Simulation summary

[r²SCAN] SrRh2Ge4 in P6_3/mmc: formation enthalpy = -0.51 eV per atom
[r2SCAN+rVV10] Cu4(SO4)Se in P2_1/m: formation enthalpy = -0.77 eV per atom
[r2SCAN+rVV10] Ag2Hg2GeO5 in P1: formation enthalpy = -0.77 eV per atom
[r²SCAN] Ge2TaO6 in Pc: formation enthalpy = -2.22 eV per atom